First-principles data

DFT (r2SCAN) predicts that As substituting for Ge in CaPtGeSi2 (space group I4mm) (1 in 9) has a ΔE_sub of -0.17 eV.

DFT (LDA) predicts that an Ir-for-Pd substitution in PdCs2Sb2 (space group C2/c, No. 15) (1/6 substitution) (remark: doubtful: it includes the strain energy of another functional's geometry) has a ΔE_sub of 1.72 eV.